DFT results

* aqueous Zr-O scission with HBr as the etching species (Zr(OH)<sub>3</sub>-OZr(OH)<sub>3</sub> cluster for ZrO<sub>2</sub>), 3 further explicit waters, etchant at 1 mol/L, its parts already together, a path on which the metal first binds the new group: r2SCAN-D4/SMD//B3LYP-D4 (remark: this method missed its lab check; includes the metal's uptake of water; the metal may hold too few waters; forms with a further bridge, which can be much lower, were left out) Gibbs energy of the reactant complex relative to the separated reactants (25 °C) -88.1 kJ/mol, Gibbs energy of the first transition state relative to the separated reactants (Zr-Br forms, 25 °C) -61.6 kJ/mol, Gibbs energy of the intermediate relative to the separated reactants (with the bond whole and a new group other than water on the metal, 25 °C) -100.1 kJ/mol, Gibbs energy of the second transition state relative to the separated reactants (Zr-O breaks, 25 °C) -54.9 kJ/mol, Gibbs energy of the product complex relative to the separated reactants (25 °C) -64.0 kJ/mol
* the aqueous cleavage of the Ga-N bond of Ga(OH)2(H2O)-NH2 (a cluster model of GaN) by acid hydrolysis with H3O⁺, 3 further explicit waters, etchant at 1 mol/L, hydrolysis: ωB97M-V/C-PCM//B3LYP-D4 (remark: this method missed its lab check; includes the metal's uptake of water; the metal may hold too few waters) Gibbs energy of the reactant complex relative to the separated reactants (25 °C) -8.8 kJ/mol, Gibbs energy of the transition state relative to the separated reactants (Ga-N breaks and H transfer, 25 °C) 30.1 kJ/mol, Gibbs energy of the product complex relative to the separated reactants (25 °C) -23.4 kJ/mol
* the aqueous cleavage of the In-N bond of In(OH)F(H2O)-NHIn(OH)2(H2O) (a cluster model of InN) by F⁻, 3 further explicit waters, etchant at 1 mol/L, a path on which the metal first binds the new group: ωB97M-V/SMD//B3LYP-D4 (remark: this method missed its lab check; includes the metal's uptake of water; the metal may hold too few waters; forms with a further bridge, which can be much lower, were left out) Gibbs energy of the reactant complex relative to the separated reactants (25 °C) -13.2 kJ/mol, Gibbs energy of the first transition state relative to the separated reactants (In-F forms, 25 °C) 12.9 kJ/mol, Gibbs energy of the intermediate relative to the separated reactants (with the bond whole and a new group other than water on the metal, 25 °C) -26.6 kJ/mol, Gibbs energy of the second transition state relative to the separated reactants (In-N breaks, 25 °C) 38.4 kJ/mol, Gibbs energy of the product complex relative to the separated reactants (25 °C) -23.1 kJ/mol
* hydrolytic cleavage of the germanium–silicon bond of the SiGe model compound Ge(SiH<sub>3</sub>)(OH)<sub>2</sub>-SiH<sub>3</sub> by H2O in an aqueous medium, 3 further explicit waters, in pure water, associative path: ωB97M-V/SMD//B3LYP-D4 (remark: this method missed its lab check) Gibbs energy of the reactant complex relative to the separated reactants (25 °C) 9.4 kJ/mol, Gibbs energy of the first intermediate relative to the separated reactants (adduct, 25 °C) 103.1 kJ/mol, Gibbs energy of the second transition state relative to the separated reactants (Ge-Si breaks, 25 °C) 159.4 kJ/mol, Gibbs energy of the second intermediate relative to the separated reactants (with the bond broken and a new group on the center, 25 °C) 151.9 kJ/mol, Gibbs energy of the product complex relative to the separated reactants (25 °C) -13.6 kJ/mol
* aqueous cleavage of the Sb-O bond of Sb(OH)2-OSb(OH)2 (a cluster model of the native oxide of a III-V compound of Sb) by HF with H3O⁺, 3 further explicit waters, etchant at 1 mol/L, its parts already together, associative path: LC-ωPBE-D3(BJ)/SMD//B3LYP-D4 (remark: this method missed its lab check) Gibbs energy of the reactant complex relative to the separated reactants (25 °C) 7.6 kJ/mol, Gibbs energy of the first intermediate relative to the separated reactants (adduct, 25 °C) -16.0 kJ/mol, Gibbs energy of the second intermediate relative to the separated reactants (adduct, 25 °C) -8.5 kJ/mol, Gibbs energy of the product complex relative to the separated reactants (25 °C) -14.2 kJ/mol
* reaction of the H<sub>2</sub>PO<sub>4</sub>⁻ anion with Ti(OH)<sub>3</sub>–OTi(OH)<sub>3</sub> (model compound for TiO<sub>2</sub>) that cleaves the Ti–O linkage in water, 3 further explicit waters, etchant at 1 mol/L, a path on which the metal first binds the new group: PBE0-D3(BJ)/SMD//B3LYP-D4 (remark: this method missed its lab check; includes the metal's uptake of water; the metal may hold too few waters; forms with a further bridge, which can be much lower, were left out) Gibbs energy of the reactant complex relative to the separated reactants (25 °C) -17.4 kJ/mol, Gibbs energy of the first transition state relative to the separated reactants (Ti-O forms, 25 °C) -8.3 kJ/mol, Gibbs energy of the first intermediate relative to the separated reactants (with the bond whole and a new group other than water on the metal, 25 °C) -36.7 kJ/mol, Gibbs energy of the second transition state relative to the separated reactants (Ti-O forms, 25 °C) -19.7 kJ/mol, Gibbs energy of the second intermediate relative to the separated reactants (with the bond whole and a new group other than water on the metal, 25 °C) -43.8 kJ/mol, Gibbs energy of the third transition state relative to the separated reactants (2 H transfers, 25 °C) 9.5 kJ/mol
* the aqueous cleavage of the Ti-N bond of Ti(OH)3-NHTi(OH)3 (a cluster model of the oxidised surface of a nitride of Ti) by HCl, 3 further explicit waters, etchant at 1 mol/L, its parts already together, a path on which the metal first binds the new group: r2SCAN-D4/SMD//B3LYP-D4 (remark: this method missed its lab check; includes the metal's uptake of water; the metal may hold too few waters; forms with a further bridge, which can be much lower, were left out) Gibbs energy of the reactant complex relative to the separated reactants (25 °C) -40.9 kJ/mol, Gibbs energy of the intermediate relative to the separated reactants (with the bond whole and a new group other than water on the metal, 25 °C) -38.5 kJ/mol, Gibbs energy of the second transition state relative to the separated reactants (Ti-N breaks, 25 °C) -29.3 kJ/mol, Gibbs energy of the product complex relative to the separated reactants (25 °C) -101.1 kJ/mol
* aqueous cleavage of the Si-H bond of Si(OSiH3)3-H (a cluster model of silicon's native oxide) by HF with acetic acid, 3 further explicit waters, etchant at 1 mol/L, its parts already together, associative path: ωB97M-V/SMD//B3LYP-D4 (remark: this method missed its lab check) Gibbs energy of the reactant complex relative to the separated reactants (25 °C) 36.0 kJ/mol, Gibbs energy of the first transition state relative to the separated reactants (Si-F forms, 25 °C) 63.1 kJ/mol, Gibbs energy of the intermediate relative to the separated reactants (adduct, 25 °C) 47.2 kJ/mol, Gibbs energy of the second transition state relative to the separated reactants (Si-H breaks and H transfer, 25 °C) 80.9 kJ/mol, Gibbs energy of the product complex relative to the separated reactants (25 °C) -70.8 kJ/mol
* aqueous cleavage of the Si-As bond of SiH2(OH)-AsH2 (a cluster model of arsenic-doped silicon) by F⁻, 3 further explicit waters, etchant at 1 mol/L, associative path: DLPNO-CCSD(T)/CBS//B3LYP-D4 plus ωB97M-V/SMD solvation (remark: this method missed its lab check) Gibbs energy of the reactant complex relative to the separated reactants (25 °C) 23.8 kJ/mol, Gibbs energy of the first transition state relative to the separated reactants (Si-F forms, 25 °C) 50.7 kJ/mol, Gibbs energy of the first intermediate relative to the separated reactants (adduct, 25 °C) 23.6 kJ/mol, Gibbs energy of the second transition state relative to the separated reactants (Si-As breaks, 25 °C) 32.9 kJ/mol, Gibbs energy of the second intermediate relative to the separated reactants (with the bond broken and a new group on the center, 25 °C) 22.1 kJ/mol, Gibbs energy of the third transition state relative to the separated reactants (H transfer, 25 °C) 25.2 kJ/mol
* aqueous reaction Si(OH)<sub>3</sub>-OH + H<sub>2</sub>PO<sub>4</sub>⁻ (Si–O bond scission), 3 further explicit waters, etchant at 1 mol/L, associative path: PBE0-D3(BJ)/SMD//B3LYP-D4 (remark: this method missed its lab check) Gibbs energy of the reactant complex relative to the separated reactants (25 °C) 2.8 kJ/mol, Gibbs energy of the first transition state relative to the separated reactants (Si-O forms and H transfer, 25 °C) 55.8 kJ/mol, Gibbs energy of the intermediate relative to the separated reactants (adduct, 25 °C) 45.8 kJ/mol, Gibbs energy of the second transition state relative to the separated reactants (Si-O breaks, 25 °C) 54.2 kJ/mol, Gibbs energy of the product complex relative to the separated reactants (25 °C) -3.9 kJ/mol
* Si–N bond cleavage in the silicon nitride cluster model Si(OH)<sub>3</sub>-N(SiH<sub>3</sub>)<sub>2</sub> by HF with H<sub>3</sub>PO<sub>4</sub> in aqueous solution, 3 further explicit waters, etchant at 1 mol/L, its parts already together, associative path: ωB97M-V/C-PCM//B3LYP-D4 (remark: this method missed its lab check) Gibbs energy of the reactant complex relative to the separated reactants (25 °C) 27.5 kJ/mol, Gibbs energy of the first transition state relative to the separated reactants (Si-F forms, 25 °C) 62.8 kJ/mol, Gibbs energy of the first intermediate relative to the separated reactants (adduct, 25 °C) 40.9 kJ/mol, Gibbs energy of the second transition state relative to the separated reactants (2 H transfers, 25 °C) 48.3 kJ/mol, Gibbs energy of the second intermediate relative to the separated reactants (adduct, 25 °C) 26.2 kJ/mol, Gibbs energy of the third transition state relative to the separated reactants (H transfer, 25 °C) 53.3 kJ/mol
* the aqueous cleavage of the B-O bond of B(OH)2-OSi(OH)3 (a cluster model of borosilicate glass) by HF with HCl, 3 further explicit waters, etchant at 1 mol/L, its parts already together, associative path: ωB97M-V/C-PCM//B3LYP-D4 (remark: this method missed its lab check) Gibbs energy of the reactant complex relative to the separated reactants (25 °C) 28.6 kJ/mol, Gibbs energy of the first transition state relative to the separated reactants (B-F forms and H transfer, 25 °C) 36.7 kJ/mol, Gibbs energy of the first intermediate relative to the separated reactants (adduct, 25 °C) 27.3 kJ/mol, Gibbs energy of the second intermediate relative to the separated reactants (adduct, 25 °C) 29.6 kJ/mol, Gibbs energy of the third transition state relative to the separated reactants (B-O breaks, 25 °C) 32.1 kJ/mol, Gibbs energy of the product complex relative to the separated reactants (25 °C) 14.1 kJ/mol
* aqueous oxidation of the Si-H bond of Si(SiH3)2F-H (a cluster model of silicon) by H2O2 with HF, 3 further explicit waters, etchant at 1 mol/L, its parts already together, one-step oxidation: r2SCAN-D4/SMD//B3LYP-D4 (remark: this method missed its lab check) Gibbs energy of the reactant complex relative to the separated reactants (25 °C) 22.4 kJ/mol, Gibbs energy of the transition state relative to the separated reactants (Si-O forms, H-O forms, Si-H breaks, O-O breaks and 4 H transfers, 25 °C) 62.1 kJ/mol, Gibbs energy of the product complex relative to the separated reactants (25 °C) -425.9 kJ/mol
* aqueous Si-Ge scission with HF as the etching species (Si(SiH<sub>3</sub>)<sub>2</sub>(OH)-GeH<sub>3</sub> cluster for SiGe), 3 further explicit waters, etchant at 1 mol/L, associative path: ωB97M-V/SMD//B3LYP-D4 (remark: this method missed its lab check) Gibbs energy of the reactant complex relative to the separated reactants (25 °C) 21.0 kJ/mol, Gibbs energy of the first transition state relative to the separated reactants (Si-F forms and 2 H transfers, 25 °C) 56.8 kJ/mol, Gibbs energy of the first intermediate relative to the separated reactants (adduct, 25 °C) 52.4 kJ/mol, Gibbs energy of the second transition state relative to the separated reactants (Si-Ge breaks, 25 °C) 73.2 kJ/mol, Gibbs energy of the second intermediate relative to the separated reactants (with the bond broken and a new group on the center, 25 °C) 61.4 kJ/mol, Gibbs energy of the product complex relative to the separated reactants (25 °C) -68.3 kJ/mol
* rupture of the Si–N bond of SiF<sub>3</sub>-N(SiH<sub>3</sub>)<sub>2</sub> (a molecular model of silicon nitride) by a water molecule aided by the H<sub>2</sub>PO<sub>4</sub>⁻ anion under aqueous conditions, 3 further explicit waters, etchant at 1 mol/L, associative path: LC-ωPBE-D3(BJ)/SMD//B3LYP-D4 (remark: this method missed its lab check) Gibbs energy of the reactant complex relative to the separated reactants (25 °C) 29.5 kJ/mol, Gibbs energy of the first transition state relative to the separated reactants (Si-O forms and H transfer, 25 °C) 34.7 kJ/mol, Gibbs energy of the first intermediate relative to the separated reactants (adduct, 25 °C) -24.3 kJ/mol, Gibbs energy of the second transition state relative to the separated reactants (Si-O forms, 25 °C) 5.5 kJ/mol, Gibbs energy of the second intermediate relative to the separated reactants (adduct, 25 °C) -14.9 kJ/mol, Gibbs energy of the third transition state relative to the separated reactants (Si-O breaks and H transfer, 25 °C) 20.7 kJ/mol
* reaction of the H<sub>2</sub>PO<sub>4</sub>⁻ anion with Si(OH)<sub>3</sub>–OSiH<sub>3</sub> (model compound for SiO<sub>2</sub>) that cleaves the Si–O linkage in water, 3 further explicit waters, etchant at 1 mol/L, associative path: PBE0-D3(BJ)/SMD//B3LYP-D4 (remark: this method missed its lab check) Gibbs energy of the reactant complex relative to the separated reactants (25 °C) -1.6 kJ/mol, Gibbs energy of the first transition state relative to the separated reactants (Si-O forms, 25 °C) 34.6 kJ/mol, Gibbs energy of the first intermediate relative to the separated reactants (adduct, 25 °C) 33.1 kJ/mol, Gibbs energy of the second transition state relative to the separated reactants (H transfer, 25 °C) 57.9 kJ/mol, Gibbs energy of the second intermediate relative to the separated reactants (adduct, 25 °C) 60.8 kJ/mol, Gibbs energy of the product complex relative to the separated reactants (25 °C) 8.5 kJ/mol
* Si–Ge bond oxidation in SiH(GeH<sub>3</sub>)(SiH<sub>3</sub>)-GeH<sub>3</sub> (SiGe cluster model) by aqueous H<sub>2</sub>O<sub>2</sub>, 3 further explicit waters, etchant at 1 mol/L, multistep oxidation: LC-ωPBE-D3(BJ)/SMD//B3LYP-D4 (remark: this method missed its lab check) Gibbs energy of the reactant complex relative to the separated reactants (25 °C) 28.3 kJ/mol, Gibbs energy of the intermediate relative to the separated reactants (adduct, 25 °C) 114.0 kJ/mol, Gibbs energy of the second transition state relative to the separated reactants (Ge-O forms, Si-Ge breaks, O-O breaks and 2 H transfers, 25 °C) 158.2 kJ/mol, Gibbs energy of the product complex relative to the separated reactants (25 °C) -377.2 kJ/mol
* the aqueous cleavage of the Si-O bond of Si(OSi(OH)3)2F-OSi(OH)3 (a cluster model of SiO2) by acid hydrolysis with H3O⁺, 3 further explicit waters, etchant at 1 mol/L, associative path: PBE0-D3(BJ)/SMD//B3LYP-D4 (remark: this method missed its lab check; probably too high, as the hydronium must stay beside the bond) Gibbs energy of the reactant complex relative to the separated reactants (25 °C) 17.5 kJ/mol, Gibbs energy of the first transition state relative to the separated reactants (Si-O forms, 25 °C) 79.6 kJ/mol, Gibbs energy of the first intermediate relative to the separated reactants (adduct, 25 °C) 76.6 kJ/mol, Gibbs energy of the second intermediate relative to the separated reactants (adduct, 25 °C) 91.6 kJ/mol, Gibbs energy of the product complex relative to the separated reactants (25 °C) 44.7 kJ/mol
* aqueous reaction Y(OH)<sub>2</sub>(H<sub>2</sub>O)-OSi(OH)<sub>3</sub> + HF (Y–O cleavage, Y silicate cluster model), 3 further explicit waters, etchant at 1 mol/L, a path on which the metal first binds the new group: ωB97M-V/SMD//B3LYP-D4 (remark: this method missed its lab check; includes the metal's uptake of water; the metal may hold too few waters; forms with a further bridge, which can be much lower, were left out) Gibbs energy of the reactant complex relative to the separated reactants (25 °C) -77.8 kJ/mol, Gibbs energy of the first transition state relative to the separated reactants (Y-F forms, 25 °C) -51.3 kJ/mol, Gibbs energy of the first intermediate relative to the separated reactants (with the bond whole and a new group other than water on the metal, 25 °C) -98.3 kJ/mol, Gibbs energy of the second transition state relative to the separated reactants (2 H transfers, 25 °C) -66.6 kJ/mol, Gibbs energy of the second intermediate relative to the separated reactants (with the bond whole and a new group other than water on the metal, 25 °C) -69.6 kJ/mol, Gibbs energy of the third transition state relative to the separated reactants (Y-O breaks, 25 °C) -52.2 kJ/mol
* wet-etch step in which aqueous F⁻ breaks the Si-C bond of the SiC or SiCO model cluster Si(CH<sub>2</sub>SiH<sub>3</sub>)(OH)<sub>2</sub>-CH<sub>2</sub>SiH<sub>3</sub>, 3 further explicit waters, etchant at 1 mol/L, associative path: ωB97M-V/C-PCM//B3LYP-D4 (remark: this method missed its lab check) Gibbs energy of the reactant complex relative to the separated reactants (25 °C) 13.8 kJ/mol, Gibbs energy of the first transition state relative to the separated reactants (Si-F forms, 25 °C) 54.6 kJ/mol, Gibbs energy of the intermediate relative to the separated reactants (adduct, 25 °C) 47.9 kJ/mol, Gibbs energy of the second transition state relative to the separated reactants (Si-C breaks and H transfer, 25 °C) 133.0 kJ/mol, Gibbs energy of the product complex relative to the separated reactants (25 °C) -56.3 kJ/mol
* wet-etch step in which HF<sub>2</sub>⁻(aq) cleaves the Zn-O bond of Zn(OH)(H<sub>2</sub>O)<sub>2</sub>-OZn(OH)(H<sub>2</sub>O)<sub>2</sub> (a cluster standing in for IGZO, ITO or another oxide of In, Ga, Zn or Sn), 3 further explicit waters, etchant at 1 mol/L, a path on which the metal first binds the new group: ωB97M-V/SMD//B3LYP-D4 (remark: this method missed its lab check; includes the metal's uptake of water; the metal may hold too few waters; forms with a further bridge, which can be much lower, were left out) Gibbs energy of the reactant complex relative to the separated reactants (25 °C) -30.1 kJ/mol, Gibbs energy of the first transition state relative to the separated reactants (Zn-F forms, 25 °C) -14.3 kJ/mol, Gibbs energy of the intermediate relative to the separated reactants (with the bond whole and a new group other than water on the metal, 25 °C) -35.3 kJ/mol, Gibbs energy of the second transition state relative to the separated reactants (Zn-O forms and Zn-O breaks, 25 °C) 9.3 kJ/mol, Gibbs energy of the product complex relative to the separated reactants (25 °C) -18.7 kJ/mol
* scission by aqueous HF<sub>2</sub>⁻ of the Zr–N bond in a Zr(OH)<sub>3</sub>-NH<sub>2</sub> cluster modeling the oxidized surface of zirconium nitride, 3 further explicit waters, etchant at 1 mol/L, a path on which the metal first binds the new group: ωB97M-V/C-PCM//B3LYP-D4 (remark: this method missed its lab check; includes the metal's uptake of water; the metal may hold too few waters) Gibbs energy of the reactant complex relative to the separated reactants (25 °C) -120.9 kJ/mol, Gibbs energy of the first transition state relative to the separated reactants (Zr-F forms, 25 °C) -92.7 kJ/mol, Gibbs energy of the first intermediate relative to the separated reactants (with the bond whole and a new group other than water on the metal, 25 °C) -164.0 kJ/mol, Gibbs energy of the second transition state relative to the separated reactants (Zr-F forms, 25 °C) -131.1 kJ/mol, Gibbs energy of the second intermediate relative to the separated reactants (with the bond whole and a new group other than water on the metal, 25 °C) -201.0 kJ/mol, Gibbs energy of the third transition state relative to the separated reactants (Zr-N breaks, 25 °C) -144.5 kJ/mol
* Ga–O bond cleavage in Ga(OH)<sub>2</sub>(H<sub>2</sub>O)-OGa(OH)<sub>2</sub>(H<sub>2</sub>O) (Ga<sub>2</sub>O<sub>3</sub> cluster model) by HO<sub>2</sub>⁻ in aqueous solution with the anion's O–O bond left intact, 3 further explicit waters, etchant at 1 mol/L, a path on which the metal first binds the new group: ωB97M-V/SMD//B3LYP-D4 (remark: this method missed its lab check; includes the metal's uptake of water; the metal may hold too few waters; forms with a further bridge, which can be much lower, were left out) Gibbs energy of the reactant complex relative to the separated reactants (25 °C) -53.5 kJ/mol, Gibbs energy of the first transition state relative to the separated reactants (Ga-O forms, 25 °C) -11.4 kJ/mol, Gibbs energy of the first intermediate relative to the separated reactants (with the bond whole and a new group other than water on the metal, 25 °C) -19.8 kJ/mol, Gibbs energy of the second transition state relative to the separated reactants (H transfer, 25 °C) -19.5 kJ/mol, Gibbs energy of the second intermediate relative to the separated reactants (with the bond whole and a new group other than water on the metal, 25 °C) -26.6 kJ/mol, Gibbs energy of the third transition state relative to the separated reactants (2 H transfers, 25 °C) -15.6 kJ/mol
* the aqueous cleavage of the B-N bond of B(OH)2-NHBH2 (a cluster model of boron nitride) by HF with H3O⁺, 3 further explicit waters, etchant at 1 mol/L, its parts already together, associative path: DLPNO-CCSD(T)/CBS//B3LYP-D4 plus ωB97M-V/SMD solvation (remark: this method missed its lab check) Gibbs energy of the reactant complex relative to the separated reactants (25 °C) 21.7 kJ/mol, Gibbs energy of the first transition state relative to the separated reactants (B-F forms and H transfer, 25 °C) 65.3 kJ/mol, Gibbs energy of the first intermediate relative to the separated reactants (adduct, 25 °C) 42.4 kJ/mol, Gibbs energy of the second intermediate relative to the separated reactants (adduct, 25 °C) 17.1 kJ/mol, Gibbs energy of the third transition state relative to the separated reactants (H transfer, 25 °C) 51.6 kJ/mol, Gibbs energy of the third intermediate relative to the separated reactants (adduct, 25 °C) 29.0 kJ/mol
* Ti–O cleavage reaction Ti(OH)<sub>3</sub>–OSi(OH)<sub>3</sub> + H<sub>2</sub>O<sub>2</sub> in water (titanium silicate cluster model, O–O bond unbroken), 3 further explicit waters, etchant at 1 mol/L, a path on which the metal first binds the new group: LC-ωPBE-D3(BJ)/SMD//B3LYP-D4 (remark: this method missed its lab check; includes the metal's uptake of water; the metal may hold too few waters; forms with a further bridge, which can be much lower, were left out) Gibbs energy of the reactant complex relative to the separated reactants (25 °C) 13.4 kJ/mol, Gibbs energy of the first transition state relative to the separated reactants (Ti-O forms, 25 °C) 49.1 kJ/mol, Gibbs energy of the intermediate relative to the separated reactants (with the bond whole and a new group other than water on the metal, 25 °C) 45.0 kJ/mol, Gibbs energy of the second transition state relative to the separated reactants (Ti-O breaks, 25 °C) 48.9 kJ/mol, Gibbs energy of the product complex relative to the separated reactants (25 °C) 5.7 kJ/mol
* the aqueous cleavage of the Si-O bond of Si(OSi(OH)3)F2-OSi(OH)3 (a cluster model of SiO2) by water, 3 further explicit waters, in pure water, associative path: r2SCAN-D4/SMD//B3LYP-D4 (remark: this method missed its lab check) Gibbs energy of the reactant complex relative to the separated reactants (25 °C) -9.3 kJ/mol, Gibbs energy of the first transition state relative to the separated reactants (Si-O forms, 25 °C) 16.8 kJ/mol, Gibbs energy of the first intermediate relative to the separated reactants (adduct, 25 °C) 15.6 kJ/mol, Gibbs energy of the second intermediate relative to the separated reactants (adduct, 25 °C) 21.0 kJ/mol, Gibbs energy of the third transition state relative to the separated reactants (Si-O breaks and H transfer, 25 °C) 27.5 kJ/mol, Gibbs energy of the product complex relative to the separated reactants (25 °C) 0.8 kJ/mol
* Ge-Ge bond cleavage by HCl in the germanium cluster model GeH<sub>2</sub>(GeH<sub>3</sub>)-GeH<sub>3</sub> in water, 3 further explicit waters, etchant at 1 mol/L, its parts already together, direct path with no adduct: r2SCAN-D4/SMD//B3LYP-D4 (remark: this method missed its lab check) Gibbs energy of the reactant complex relative to the separated reactants (25 °C) 27.7 kJ/mol, Gibbs energy of the transition state relative to the separated reactants (Ge-Cl forms, Ge-Ge breaks and 2 H transfers, 25 °C) 143.5 kJ/mol, Gibbs energy of the product complex relative to the separated reactants (25 °C) 31.1 kJ/mol
* Si–Si cleavage step in silicon wet etching by aqueous HO<sub>2</sub>⁻ (cluster model Si(OH)<sub>3</sub>-SiH<sub>3</sub>, no O–O cleavage), 3 further explicit waters, etchant at 1 mol/L, associative path: ωB97M-V/SMD//B3LYP-D4 (remark: this method missed its lab check) Gibbs energy of the reactant complex relative to the separated reactants (25 °C) -16.6 kJ/mol, Gibbs energy of the first transition state relative to the separated reactants (Si-O forms, 25 °C) 15.7 kJ/mol, Gibbs energy of the first intermediate relative to the separated reactants (adduct, 25 °C) -1.0 kJ/mol, Gibbs energy of the second transition state relative to the separated reactants (Si-Si breaks, 25 °C) 25.2 kJ/mol, Gibbs energy of the second intermediate relative to the separated reactants (with the bond broken and a new group on the center, 25 °C) -6.6 kJ/mol, Gibbs energy of the third transition state relative to the separated reactants (H transfer, 25 °C) -1.6 kJ/mol
* aqueous cleavage of the Sn-O bond of Sn(OH)3-OZn(OH)(H2O)2 (a cluster model of an oxide of In, Ga, Zn or Sn, such as IGZO or ITO) by oxalic acid, 3 further explicit waters, etchant at 1 mol/L: ωB97M-V/SMD//B3LYP-D4 (remark: this method missed its lab check; includes the metal's uptake of water; the metal may hold too few waters; forms with a further bridge, which can be much lower, were left out) Gibbs energy of the reactant complex relative to the separated reactants (25 °C) -58.8 kJ/mol, Gibbs energy of the product complex relative to the separated reactants (25 °C) -135.2 kJ/mol
* aqueous oxidation of the Si-Si bond of Si(OH)-Si at a corner of a ten-atom cage cut from silicon and capped with H, as on a (111) face (a cluster model of silicon) by HO2⁻, 3 further explicit waters, etchant at 1 mol/L, multistep oxidation: PBE0-D3(BJ)/SMD//B3LYP-D4 (remark: this method missed its lab check) Gibbs energy of the reactant complex relative to the separated reactants (25 °C) -14.4 kJ/mol, Gibbs energy of the first transition state relative to the separated reactants (Si-O forms, 25 °C) 29.9 kJ/mol, Gibbs energy of the intermediate relative to the separated reactants (adduct, 25 °C) 7.9 kJ/mol, Gibbs energy of the second transition state relative to the separated reactants (Si-O forms, Si-Si breaks, O-O breaks and H transfer, 25 °C) 12.8 kJ/mol, Gibbs energy of the product complex relative to the separated reactants (25 °C) -486.7 kJ/mol
* aqueous cleavage of the Zn-O bond of Zn(OH)(H2O)2-OZn(OH)(H2O)2 (a cluster model of an oxide of In, Ga, Zn or Sn, such as IGZO or ITO) by NH2OH (by its O), 3 further explicit waters, etchant at 1 mol/L, a path on which the metal first binds the new group: r2SCAN-D4/SMD//B3LYP-D4 (remark: this method missed its lab check; includes the metal's uptake of water; the metal may hold too few waters; forms with a further bridge, which can be much lower, were left out) Gibbs energy of the reactant complex relative to the separated reactants (25 °C) -20.4 kJ/mol, Gibbs energy of the first transition state relative to the separated reactants (Zn-O forms, 25 °C) 2.8 kJ/mol, Gibbs energy of the intermediate relative to the separated reactants (with the bond whole and a new group other than water on the metal, 25 °C) -20.7 kJ/mol, Gibbs energy of the second transition state relative to the separated reactants (Zn-O breaks, 25 °C) 14.6 kJ/mol, Gibbs energy of the product complex relative to the separated reactants (25 °C) 4.2 kJ/mol
* cleavage of the Si–Br bond by water, assisted by HF, in the Si(SiH<sub>3</sub>)<sub>3</sub>–Br cluster model of halogen-etched silicon in aqueous solution, 3 further explicit waters, etchant at 1 mol/L, associative path: LC-ωPBE-D3(BJ)/SMD//B3LYP-D4 (remark: this method missed its lab check) Gibbs energy of the reactant complex relative to the separated reactants (25 °C) 30.9 kJ/mol, Gibbs energy of the intermediate relative to the separated reactants (adduct, 25 °C) 28.8 kJ/mol, Gibbs energy of the product complex relative to the separated reactants (25 °C) 17.6 kJ/mol